| Crystal | System | Theory | Remark | Result |
|---|---|---|---|---|
| bare β-Ga2O3(010) | surface Ga atom (bonded to 3 O, and to O of the adsorbate; 0.2 Å below the adsorbate-free surface's top heavy atom) beside reacted MoO2Cl2 (split into ClMoO2 (on Ga and O) and Cl (on Ga)), coverage 0.73 per nm² | HSE06 ΔSCF on r2SCAN+rVV10 geometries | its lab check passed, but had no case like this; the surface is metastable, as it has a lower form; other products may be lower | Ga 2p3/2 CLS relative to the substrate component -0.17 eV |
| bare GaN(10-10) | surface Ga atom (bonded to 3 N, and to Cl of the adsorbate; 0.1 Å below the adsorbate-free surface's top heavy atom) beside reacted AlCl3 (split into AlCl2 (on Ga and N) and Cl (on Ga)), coverage 1.01 per nm² | r2SCAN ΔSCF on r2SCAN+rVV10 geometries | its lab check passed, but had no case like this; other products may be lower | Ga 2p3/2 CLS relative to the substrate component 1.01 eV; initial-state component of the Ga 2p3/2 binding energy shift with respect to the substrate line 0.92 eV; relaxation contribution to the Ga 2p3/2 chemical shift with respect to the substrate peak 0.09 eV |